α-cristobalite SiO2(101) slab bearing 4.9 single silanols (≡Si-OH) per square nanometer of surface, band of the Si-O stretch of OH bonded to Si (mixed with the motion of the slab's own bonds; 4 modes per cell) at the reacting site before the step Mg-O-H* + HfCl4 → Mg-O-HfCl3* + HCl (earlier: MgCp2 binds at O-H and loses Cp as CpH, then H2O replaces the grafted group's Cp with OH, releasing CpH), 1.6 nm² surface cell by PBEsol (remark: such values missed their lab check in r2SCAN+rVV10; other bonds also changed, which the equation doesn't show) => harmonic wavenumber (intensity-weighted mean) 884 cm-1